Simulation summary

Within HSE, Ti<sub>2</sub>TaNbCo<sub>12</sub> (P4/mmm) (remark: doubtful: it includes the strain energy of another functional's geometry) is found to have a formation energy of 0.22 eV per atom. SnTiO<sub>3</sub> (Amm2) was studied in GGA-PBEsol, where its calculated direct band gap equals 1.856 eV.